* Pd₃S(001) (Cmcm)/ZnS(110) (F4̄3m) stack: r²SCAN+rVV10 with HSE06 band edges (remark: this method failed a lab check: a barrier's change between two metals on one substrate) electron barrier 1.72 eV, hole barrier 1.69 eV
* TaIr₃(110) (Pm3̄m)/ZnS(110) (F4̄3m) stack: r²SCAN+rVV10 with HSE06 band edges (remark: this method failed a lab check: a barrier's change between two metals on one substrate) electron barrier 1.43 eV, hole barrier 1.97 eV
* Ni₃B(010) (Pnma)/BeTe(110) (F4̄3m) stack: r²SCAN+rVV10 with HSE06 band edges (remark: this method failed a lab check: a barrier's change between two metals on one substrate) electron barrier 1.46 eV, hole barrier 0.921 eV
* TaB₂(0001) (P6/mmm)/AlN(0001)A (P6₃mc) stack: r²SCAN+rVV10 with HSE06 band edges (remark: this method failed a lab check: a barrier's change between two metals on one substrate) electron barrier 2.35 eV, hole barrier 3.29 eV
* FeAl₃Si₂(110) (Pbcn)/CuI(110) (F4̄3m) stack, coincidence cell 2: r²SCAN+rVV10 with HSE06 band edges (remark: this method failed a lab check: a barrier's change between two metals on one substrate) electron barrier 2.03 eV, hole barrier 0.524 eV
* GaP(001) covered by Gd: r²SCAN with HSE06 band edges (remark: this method failed a lab check: a barrier's change between two contacts on one III–V crystal; this method failed a lab check: a barrier's change between two nitrides or other such compounds on Si or Ge; 4f levels left out) electron barrier 0.858 eV, hole barrier 1.38 eV
* Cu(100) (Fm3̄m)/MgO(100) (Fm3̄m) stack, coincidence cell 2: r²SCAN+rVV10 with HSE06 band edges (remark: this method failed a lab check: a barrier's change between two metals on one substrate) electron barrier 3.40 eV, hole barrier 3.29 eV
* Ru on SiGe(001): r²SCAN with HSE06 band edges electron barrier 0.665 eV, hole barrier 0.369 eV
* single-layer MoSe₂/Td-MoTe₂ interface: r²SCAN+rVV10 with HSE06 band edges (remark: this method failed a lab check: a barrier's change between two contacts, against spectra) electron barrier 0.959 eV, hole barrier 0.846 eV
* Al(100) (Fm3̄m)/Ge(100) (Fd3̄m) stack: r²SCAN+rVV10 with HSE06 band edges (remark: this method failed a lab check: a barrier's change between two metals on one substrate) electron barrier 0.560 eV, hole barrier 0.111 eV [experiment: Al on Ge: Schottky barrier for electrons 0.48 eV (300 K), Schottky barrier for holes 0.18 eV]
* Fm-3m LaH2(111) on Fm-3m MgO(100): r²SCAN+rVV10 with HSE06 band edges (remark: this method failed a lab check: a barrier's change between two metals on one substrate) electron barrier 2.35 eV, hole barrier 4.34 eV
* AlAs(001) covered by RhGe: r²SCAN with HSE06 band edges (remark: this method failed a lab check: a barrier's change between two contacts on one III–V crystal; this method failed a lab check: a barrier's change between two nitrides or other such compounds on Si or Ge) electron barrier 0.979 eV, hole barrier 1.01 eV
* Os on Si(001): r²SCAN with HSE06 band edges (remark: this method failed a lab check: a barrier's change between two nitrides or other such compounds on Si or Ge) electron barrier 0.526 eV, hole barrier 0.593 eV [experiment: Os on Si: Schottky barrier for electrons 0.7 eV (300 K, n-type, highest reported value)]
* Pm-3n W(110) on Amm2 KNbO3(010): r²SCAN+rVV10 with HSE06 band edges (remark: this method failed a lab check: a barrier's change between two metals on one substrate) electron barrier -0.109 eV, hole barrier 3.40 eV
* SrHg(110) (Pm3̄m)/SrF₂(110) (Fm3̄m) stack: r²SCAN+rVV10 with HSE06 band edges (remark: this method failed a lab check: a barrier's change between two metals on one substrate) electron barrier 1.12 eV, hole barrier 7.95 eV
* HfRu(100) (Pm3̄m)/C(100) (Fd3̄m) stack, coincidence cell 2: r²SCAN+rVV10 with HSE06 band edges (remark: this method failed a lab check: a barrier's change between two metals on one substrate) electron barrier 4.68 eV, hole barrier 0.629 eV
* AlSb(001) covered by NbB₂: r²SCAN with HSE06 band edges (remark: this method failed a lab check: a barrier's change between two contacts on one III–V crystal; this method failed a lab check: a barrier's change between two nitrides or other such compounds on Si or Ge) electron barrier 0.987 eV, hole barrier 0.584 eV
* W(110) (Im3̄m)/InVO₄(001) (Cmcm) stack: r²SCAN+rVV10 with HSE06 band edges (remark: this method failed a lab check: a barrier's change between two metals on one substrate) electron barrier 0.608 eV, hole barrier 4.04 eV
* I4/mmm In(110) on F-43m LiZnN(110): r²SCAN+rVV10 with HSE06 band edges (remark: this method failed a lab check: a barrier's change between two metals on one substrate) electron barrier 0.473 eV, hole barrier 1.43 eV
* Mo₃B₂(100) (P4/mbm)/Li₂Te(110) (Fm3̄m) stack: r²SCAN+rVV10 with HSE06 band edges (remark: this method failed a lab check: a barrier's change between two metals on one substrate) electron barrier 1.11 eV, hole barrier 1.81 eV
* W₅Si₃(101) (I4/mcm)/K₂Se(111) (Fm3̄m) stack: r²SCAN+rVV10 with HSE06 band edges (remark: this method failed a lab check: a barrier's change between two metals on one substrate) electron barrier 0.698 eV, hole barrier 2.26 eV
* P21/m MoTe2(001) on Fm-3m NaCl(110): r²SCAN+rVV10 with HSE06 band edges (remark: this method failed a lab check: a barrier's change between two metals on one substrate) electron barrier 3.72 eV, hole barrier 2.97 eV
* Pt(111) (Fm3̄m)/Cu₃PSe₄(010) (Pmn2₁) stack: r²SCAN+rVV10 with HSE06 band edges (remark: this method failed a lab check: a barrier's change between two metals on one substrate) electron barrier 0.550 eV, hole barrier 0.521 eV
* P-6m2 MoP(10-11) on P-4m2 AlInAs2(100) [zincblende (110)]: r²SCAN+rVV10 with HSE06 band edges (remark: this method failed a lab check: a barrier's change between two metals on one substrate) electron barrier 0.605 eV, hole barrier 0.793 eV